DFT (LDA) gives trigonal TaHf2C2Si in P3m1 (remark: doubtful: it includes the strain energy of another functional's geometry) an E_form of -0.88 eV/atom.